Computed values

formula  space group  method  result
Rb3Cu5O4  P21/c  r²SCAN  effective hole mass parallel to b 5.0 m0; hole effective mass mh* at 3° from [100] 6.1 m0; hole effective mass mh* at 3° from the (001) normal 19 m0
FrBaSbS4  P21/m  r²SCAN+rVV10  electron mass parallel to the b-axis 0.46 m0; electron effective mass me* at 15° from c 0.88 m0; effective mass of conduction electrons along a direction inclined 15° to the reciprocal lattice vector a* 1.6 m0
Eu2ZnP2  Cmc21  HSE06  calculated Eg (direct) 0.46 eV
CaZn2(O2)(PO4)2  C2/c  r²SCAN  shear modulus μ 17.6 GPa; modulus of elasticity 47.5 GPa; Poisson's ratio 0.35; density ρ 3.20 g cm⁻³; B 51.0 GPa; universal elastic anisotropy index 1.3
LiC2O2  C2/m  HSE06  calculated energy gap 3.70 eV
C12H22Br2MgN10O6  P-1  r²SCAN+rVV10  average atomic basin volume of magnesium from Bader analysis 4.6 Å³; average atomic basin volume of carbon from Bader analysis 9.6 Å³; average atomic basin volume of oxygen from Bader analysis 19.2 Å³; average atomic basin volume of nitrogen from Bader analysis 13.2 Å³; average atomic basin volume of hydrogen from Bader analysis 3.5 Å³; average atomic basin volume of bromine from Bader analysis 43.4 Å³
NaTl2PaS4  P2/m  r²SCAN+rVV10 shifted to the HSE06 gap  calculated offset of the absorption onset above the band gap 0.92 eV; direct absorption onset at α = 10 μm⁻¹ 3.20 eV; direct optical absorption coefficient α at λ = 589 nm 0.00 per μm; maximum theoretical PV efficiency for a 0.5-micrometer-thick absorber (direct absorption only) 7.0 %
Rb3Y2InS6  C2/m  HSE06  calculated energy gap 3.01 eV